OSiO on the Al/Ni-terminated (110) surface of NiAl by r²SCAN+rVV10//rev-vdW-DF2 (remark: the same calculation in rev-vdW-DF2 missed its lab check) → formation energy (against H2O(g), SiH4(g) and H2(g)) -2.43 eV
cyclo[CCHCHCHCHCH] adsorbed on Al-terminated RuAl(100) precovered with 7.4 Al per nm², A = 1.07 nm² by optB88-vdW//rev-vdW-DF2 (remark: the same calculation in rev-vdW-DF2 missed its lab check on clean surfaces) → formation energy (against CH4(g) and H2(g)) 5.88 eV, change in adsorption energy from the clean surface (positive if weaker) -0.03 eV
Mo((CH3)3CN)(ads) on Mo5Si3(110) with outermost Si layer by rev-vdW-DF2 (remark: this method missed its lab check) → formation energy (against Mo(s), CH4(g), NH3(g) and H2(g)) 2.66 eV
atomic H coadsorbed with Cp on Ru(0001) (Cp preadsorbed at 1.3 per nm²), A = 1.59 nm² by r²SCAN+rVV10//rev-vdW-DF2 (remark: the same calculation in rev-vdW-DF2 missed its lab check on clean surfaces) → formation energy (against H2(g)) -0.71 eV